Within rev-vdW-DF2, TaF4 adsorbed on N-terminated ε-TaN(10-11) (remark: this method missed its lab check on binding energies) is found to have a G_ads (harmonic), 10 Pa, 200 °C of -2.96 eV, a G_ads (harmonic), 10 Pa, 300 °C of -2.66 eV and a G_ads (harmonic), 10 Pa, 400 °C of -2.37 eV.
Rh(cod)Cp adsorbed on Rh(111) (cod: 1,5-cyclooctadiene) was studied in rev-vdW-DF2 (remark: this method missed its lab check on binding energies), where its G_ads (harmonic), 10 Pa, 200 °C equals -0.19 eV, its G_ads (harmonic), 10 Pa, 300 °C equals 0.09 eV and its G_ads (harmonic), 10 Pa, 400 °C equals 0.37 eV.
SiH2Br2 adsorbed on Si-terminated Mo3Si(110) was studied in r²SCAN+rVV10//rev-vdW-DF2 (remark: the same calculation in rev-vdW-DF2 missed its lab check on binding energies; some starts fell apart, so it may be short-lived), where its G_ads (harmonic), 10 Pa, 200 °C equals -0.49 eV, its G_ads (harmonic), 10 Pa, 300 °C equals -0.22 eV and its G_ads (harmonic), 10 Pa, 400 °C equals 0.04 eV.
Within optB88-vdW//rev-vdW-DF2, CoH(PF3)4 on the Co/Si-terminated (100) surface of CoSi (remark: the same calculation in rev-vdW-DF2 missed its lab check on binding energies) is found to have a G_ads (harmonic), 10 Pa, 200 °C of 0.39 eV, a G_ads (harmonic), 10 Pa, 300 °C of 0.66 eV and a G_ads (harmonic), 10 Pa, 400 °C of 0.94 eV.
IrF4(ads) on Ir(111) was studied in RPBE//rev-vdW-DF2 (remark: the same calculation in rev-vdW-DF2 missed its lab check on binding energies), where its G_ads (harmonic), 10 Pa, 200 °C equals 0.01 eV, its G_ads (harmonic), 10 Pa, 300 °C equals 0.28 eV and its G_ads (harmonic), 10 Pa, 400 °C equals 0.54 eV.
EtCpH(ads) on Ru(10-11) (EtCpH: 1-ethylcyclopentadiene) was studied in RPBE//rev-vdW-DF2 (remark: the same calculation in rev-vdW-DF2 missed its lab check on binding energies), where its G_ads (harmonic), 10 Pa, 200 °C equals 0.60 eV, its G_ads (harmonic), 10 Pa, 300 °C equals 0.91 eV and its G_ads (harmonic), 10 Pa, 400 °C equals 1.21 eV.
AlH2I on the Al/Ir-terminated (110) surface of IrAl was studied in optB88-vdW//rev-vdW-DF2 (remark: the same calculation in rev-vdW-DF2 missed its lab check on binding energies; a bond is so stretched that an adsorbate may be little more than its pieces), where its G_ads (harmonic), 10 Pa, 200 °C equals -2.17 eV, its G_ads (harmonic), 10 Pa, 300 °C equals -1.91 eV and its G_ads (harmonic), 10 Pa, 400 °C equals -1.66 eV.
NO adsorbed on the Si-terminated C54 TiSi2(111) surface was studied in r²SCAN+rVV10//rev-vdW-DF2 (remark: the same calculation in rev-vdW-DF2 missed its lab check on binding energies), where its G_ads (harmonic), 10 Pa, 200 °C equals -1.30 eV, its G_ads (harmonic), 10 Pa, 300 °C equals -1.03 eV and its G_ads (harmonic), 10 Pa, 400 °C equals -0.77 eV.
Within optB88-vdW//rev-vdW-DF2, CH3C(CH2)CH3 on Si-terminated TaSi2(10-12) (remark: the same calculation in rev-vdW-DF2 missed its lab check on binding energies) is found to have a G_ads (harmonic), 10 Pa, 200 °C of 0.45 eV, a G_ads (harmonic), 10 Pa, 300 °C of 0.73 eV and a G_ads (harmonic), 10 Pa, 400 °C of 1.01 eV.
C2H6 on Al-terminated γ-TiAl(110) was studied in optB88-vdW//rev-vdW-DF2 (remark: the same calculation in rev-vdW-DF2 missed its lab check on binding energies), where its G_ads (harmonic), 10 Pa, 200 °C equals 0.70 eV, its G_ads (harmonic), 10 Pa, 300 °C equals 0.88 eV and its G_ads (harmonic), 10 Pa, 400 °C equals 1.06 eV.
Within rev-vdW-DF2, Al(N(CH3)2)Cl2 adsorbed on Al/Rh-terminated RhAl(110) (remark: this method missed its lab check on binding energies) is found to have a G_ads (harmonic), 10 Pa, 200 °C of -0.95 eV, a G_ads (harmonic), 10 Pa, 300 °C of -0.66 eV and a G_ads (harmonic), 10 Pa, 400 °C of -0.38 eV.
Within optB88-vdW//rev-vdW-DF2, SiClI3 adsorbed on Ni-terminated δ-Ni2Si(100) (axes b < a < c) (remark: the same calculation in rev-vdW-DF2 missed its lab check on binding energies; some starts fell apart, so it may be short-lived) is found to have a G_ads (harmonic), 10 Pa, 200 °C of -0.56 eV, a G_ads (harmonic), 10 Pa, 300 °C of -0.29 eV and a G_ads (harmonic), 10 Pa, 400 °C of -0.02 eV.
MoO2I on Si-terminated hexagonal MoSi2(10-11) was studied in rev-vdW-DF2 (remark: this method missed its lab check on binding energies), where its G_ads (harmonic), 10 Pa, 200 °C equals -3.38 eV, its G_ads (harmonic), 10 Pa, 300 °C equals -3.07 eV and its G_ads (harmonic), 10 Pa, 400 °C equals -2.76 eV.
CH2CHCHCHCCH/θ-CuAl2(001) (Al-terminated) was studied in optB88-vdW//rev-vdW-DF2 (remark: the same calculation in rev-vdW-DF2 missed its lab check on binding energies), where its G_ads (harmonic), 10 Pa, 200 °C equals -1.63 eV, its G_ads (harmonic), 10 Pa, 300 °C equals -1.30 eV and its G_ads (harmonic), 10 Pa, 400 °C equals -0.98 eV.
Within r²SCAN+rVV10//rev-vdW-DF2, SiCl3CH3 adsorbed on Ni/Si-terminated NiSi(111) (remark: the same calculation in rev-vdW-DF2 missed its lab check on binding energies) is found to have a G_ads (harmonic), 10 Pa, 200 °C of 0.74 eV, a G_ads (harmonic), 10 Pa, 300 °C of 0.97 eV and a G_ads (harmonic), 10 Pa, 400 °C of 1.21 eV.
HCN adsorbed on Ni(111) was studied in rev-vdW-DF2 (remark: this method missed its lab check on binding energies), where its G_ads (harmonic), 10 Pa, 200 °C equals -0.47 eV, its G_ads (harmonic), 10 Pa, 300 °C equals -0.22 eV and its G_ads (harmonic), 10 Pa, 400 °C equals 0.03 eV.
Within rev-vdW-DF2, C2H6 on the Si-terminated PtSi(011) surface (axes b < a < c) (remark: this method missed its lab check on binding energies) is found to have a G_ads (harmonic), 10 Pa, 200 °C of 0.71 eV, a G_ads (harmonic), 10 Pa, 300 °C of 0.89 eV and a G_ads (harmonic), 10 Pa, 400 °C of 1.07 eV.
Within RPBE//rev-vdW-DF2, CHCCHCO(ads) on Co(0001) (remark: the same calculation in rev-vdW-DF2 missed its lab check on binding energies) is found to have a G_ads (harmonic), 10 Pa, 200 °C of -0.77 eV, a G_ads (harmonic), 10 Pa, 300 °C of -0.45 eV and a G_ads (harmonic), 10 Pa, 400 °C of -0.14 eV.
Al(C2H5)2I on Al-terminated Al3Ti(110) was studied in optB88-vdW//rev-vdW-DF2 (remark: the same calculation in rev-vdW-DF2 missed its lab check on binding energies; some starts fell apart, so it may be short-lived), where its G_ads (harmonic), 10 Pa, 200 °C equals 0.00 eV, its G_ads (harmonic), 10 Pa, 300 °C equals 0.28 eV and its G_ads (harmonic), 10 Pa, 400 °C equals 0.56 eV.
Within r²SCAN+rVV10//rev-vdW-DF2, BH2OH(ads) on W(110) (remark: the same calculation in rev-vdW-DF2 missed its lab check on binding energies) is found to have a G_ads (harmonic), 10 Pa, 200 °C of -1.41 eV, a G_ads (harmonic), 10 Pa, 300 °C of -1.13 eV and a G_ads (harmonic), 10 Pa, 400 °C of -0.86 eV.
SiH3Br on Si-terminated NbSi2(10-12) was studied in r²SCAN+rVV10//rev-vdW-DF2 (remark: the same calculation in rev-vdW-DF2 missed its lab check on binding energies), where its G_ads (harmonic), 10 Pa, 200 °C equals 0.20 eV, its G_ads (harmonic), 10 Pa, 300 °C equals 0.46 eV and its G_ads (harmonic), 10 Pa, 400 °C equals 0.71 eV.
Within r²SCAN+rVV10//rev-vdW-DF2, EtCpH adsorbed on Co/Si-terminated CoSi2(110) (EtCpH: 1-ethylcyclopentadiene) (remark: the same calculation in rev-vdW-DF2 missed its lab check on binding energies) is found to have a G_ads (harmonic), 10 Pa, 200 °C of -0.39 eV, a G_ads (harmonic), 10 Pa, 300 °C of -0.06 eV and a G_ads (harmonic), 10 Pa, 400 °C of 0.26 eV.
CH2CHCCH on Al-terminated Al3Ta(110) was studied in optB88-vdW//rev-vdW-DF2 (remark: the same calculation in rev-vdW-DF2 missed its lab check on binding energies), where its G_ads (harmonic), 10 Pa, 200 °C equals -0.66 eV, its G_ads (harmonic), 10 Pa, 300 °C equals -0.35 eV and its G_ads (harmonic), 10 Pa, 400 °C equals -0.04 eV.
Within RPBE//rev-vdW-DF2, AlH(CH3)I on the Al/Sc-terminated (111) surface of Al3Sc (remark: the same calculation in rev-vdW-DF2 missed its lab check on binding energies; some starts fell apart, so it may be short-lived) is found to have a G_ads (harmonic), 10 Pa, 200 °C of 0.22 eV, a G_ads (harmonic), 10 Pa, 300 °C of 0.49 eV and a G_ads (harmonic), 10 Pa, 400 °C of 0.75 eV.
CH3CCC(CH3)O(ads) on Mo(110) was studied in r²SCAN+rVV10//rev-vdW-DF2 (remark: the same calculation in rev-vdW-DF2 missed its lab check on binding energies), where its G_ads (harmonic), 10 Pa, 200 °C equals -3.84 eV, its G_ads (harmonic), 10 Pa, 300 °C equals -3.52 eV and its G_ads (harmonic), 10 Pa, 400 °C equals -3.19 eV.
IrF6 on the Si-terminated IrSi(011) surface (axes b < a < c) was studied in r²SCAN+rVV10//rev-vdW-DF2 (remark: the same calculation in rev-vdW-DF2 missed its lab check on binding energies), where its G_ads (harmonic), 10 Pa, 200 °C equals -3.66 eV, its G_ads (harmonic), 10 Pa, 300 °C equals -3.42 eV and its G_ads (harmonic), 10 Pa, 400 °C equals -3.18 eV.
CH3CHCH2(ads) on Cu(111) was studied in optB88-vdW//rev-vdW-DF2 (remark: the same calculation in rev-vdW-DF2 missed its lab check on binding energies), where its G_ads (harmonic), 10 Pa, 200 °C equals 0.72 eV, its G_ads (harmonic), 10 Pa, 300 °C equals 0.96 eV and its G_ads (harmonic), 10 Pa, 400 °C equals 1.20 eV.
Within r²SCAN+rVV10//rev-vdW-DF2, WO2Cl/t-WSi2(112) (Si-terminated) (remark: the same calculation in rev-vdW-DF2 missed its lab check on binding energies) is found to have a G_ads (harmonic), 10 Pa, 200 °C of -3.73 eV, a G_ads (harmonic), 10 Pa, 300 °C of -3.43 eV and a G_ads (harmonic), 10 Pa, 400 °C of -3.13 eV.
AlH3(N(CH3)3) adsorbate on the Al/Co-terminated (110) surface of CoAl was studied in optB88-vdW//rev-vdW-DF2 (remark: the same calculation in rev-vdW-DF2 missed its lab check on binding energies), where its G_ads (harmonic), 10 Pa, 200 °C equals -1.99 eV, its G_ads (harmonic), 10 Pa, 300 °C equals -1.73 eV and its G_ads (harmonic), 10 Pa, 400 °C equals -1.47 eV.
chd adsorbed on Si-terminated TiSi(210) (axes b < c < a) (chd: 1,3-cyclohexadiene) was studied in rev-vdW-DF2 (remark: this method missed its lab check on binding energies), where its G_ads (harmonic), 10 Pa, 200 °C equals 0.14 eV, its G_ads (harmonic), 10 Pa, 300 °C equals 0.42 eV and its G_ads (harmonic), 10 Pa, 400 °C equals 0.70 eV.
Within r²SCAN+rVV10//rev-vdW-DF2, SiI3N(CH3)2 on Si-terminated Mo5Si3(110) (remark: the same calculation in rev-vdW-DF2 missed its lab check on binding energies) is found to have a G_ads (harmonic), 10 Pa, 200 °C of 0.39 eV, a G_ads (harmonic), 10 Pa, 300 °C of 0.68 eV and a G_ads (harmonic), 10 Pa, 400 °C of 0.96 eV.
PF3 adsorbed at the Ru/Si-terminated (110) face of CsCl-type RuSi was studied in RPBE//rev-vdW-DF2 (remark: the same calculation in rev-vdW-DF2 missed its lab check on binding energies), where its G_ads (harmonic), 10 Pa, 200 °C equals 0.31 eV, its G_ads (harmonic), 10 Pa, 300 °C equals 0.56 eV and its G_ads (harmonic), 10 Pa, 400 °C equals 0.80 eV.